First-principles data

According to HSE06 hybrid DFT, a (1 0 0) slab of Zn2AuMn (I-4m2, No. 119) (6.0 Å thin film) (remark: doubtful) has a spin polarization ratio near the Fermi energy of 7.39 %.